Computed values

Re3CaNaO12 (space group No. 176) | HSE | ΔH_f: -1.93 eV per atom